DFT results

Q: What does HSE06 on r2SCAN geometries give for an O atom (bonded to 2 In and 2 Zn at 1.97 to 2.27 Å) in a-In–Ga–Zn–O with cation ratio In:Ga:Zn = 2:2:1 (quenched structure 1, no defects) (remark: such values missed their lab check; a learned potential made the glass)?
A: The ¹⁷O quadrupolar coupling constant C_Q is -1.70 MHz.

Q: What does LAK on r2SCAN geometries give for an O atom (bonded to 3 In; 3.54 Å from the defect) at an O vacancy (charge 0; the missing O was bonded to 3 In and 1 Ga; nearest metals Ga at 1.6 Å, In at 1.8 Å, In at 2.4 Å, In at 2.7 Å and In at 3.4 Å) in a-In–Ga–Zn–O with cation ratio In:Ga:Zn = 3:1:1 (remark: such values missed their lab check; a learned potential made the glass)?
A: The ¹⁷O quadrupolar coupling constant C_Q is 4.10 MHz.

Q: What does HSE06 on r2SCAN geometries give for an O atom (bonded to 2 Ga and 1 Zn; 2.48 Å from the defect) at an O vacancy (charge +2; the missing O was bonded to 2 Ga and 1 Zn; nearest metals Ga at 1.6 Å, Zn at 1.9 Å, Zn at 2.5 Å, Ga at 2.8 Å and Zn at 3.1 Å) in amorphous InGaZnO4 (remark: such values missed their lab check; a learned potential made the glass; includes a lasting rearrangement of the glass)?
A: The ¹⁷O quadrupolar coupling constant C_Q is 4.41 MHz.

Task: estimate the HSE06 on r2SCAN geometries result for an O atom (bonded to 3 Ga; to 2 Ga and 1 Zn without the defect; 2.82 Å from the defect) at interstitial H (charge +1; as a hydroxyl; nearest metals Ga at 2.3 Å, In at 2.4 Å, Ga at 2.5 Å, Ga at 2.8 Å and In at 3.0 Å) in amorphous In-Ga-Zn oxide (In:Ga:Zn = 2:1:1) (remark: such values missed their lab check; a learned potential made the glass).
Answer: ¹⁷O quadrupolar coupling constant C_Q 5.08 MHz

Task: estimate the LAK on r2SCAN geometries result for an O atom (bonded to 1 In, 1 Ga and 2 Zn; 2.43 Å from the defect) at an O vacancy holding one H (charge -1; as H on metal; the missing O was bonded to 1 In and 2 Ga; nearest metals Ga at 1.8 Å, Ga at 1.8 Å, In at 2.1 Å, Ga at 3.6 Å and Ga at 3.6 Å) in a-In–Ga–Zn–O with cation ratio In:Ga:Zn = 2:3:1 (remark: such values missed their lab check; a learned potential made the glass; it may ionize in a larger cell; metals trap two of the electrons, and in HSE06 such forms are almost never as stable as charge +1).
Answer: ¹⁷O quadrupolar coupling constant C_Q 3.90 MHz

Q: What does r2SCAN with semicore states give for an O atom (bonded to 1 In and 3 Zn at 1.93 to 2.17 Å) in amorphous In-Zn oxide (In:Zn = 1:3) (defect-free, quenched sample 2) (remark: such values missed their lab check; a learned potential made the glass; the sign means little, as η is near 1)?
A: The ¹⁷O quadrupolar coupling constant C_Q is -3.22 MHz.

Task: estimate the r²SCAN result for an O atom (bonded to 1 In and 2 Ga at 1.84 to 2.23 Å) in a-In–Ga–Zn–O with cation ratio In:Ga:Zn = 4:2:3 (quenched structure 4, no defects) (remark: such values missed their lab check; a learned potential made the glass; the sign means little, as η is near 1).
Answer: ¹⁷O quadrupolar coupling constant C_Q 5.26 MHz and EFG asymmetry parameter η 0.99

Q: What does r²SCAN give for an O atom (bonded to 3 In; 3.83 Å from the defect) at interstitial H (charge +1; as a hydroxyl; nearest metals In at 2.6 Å, In at 2.7 Å, In at 2.7 Å, Ga at 2.9 Å and In at 3.0 Å) in a-In–Ga–Zn–O with cation ratio In:Ga:Zn = 10:1:1 (remark: such values missed their lab check; a learned potential made the glass)?
A: The ¹⁷O quadrupolar coupling constant C_Q is 2.23 MHz and the EFG asymmetry parameter η is 0.36.